Computed values

[GGA-PBEsol] YAg2Si2 (I4/mmm): lowest zone-center optical phonon frequency (negative if imaginary) = 96.10 1/cm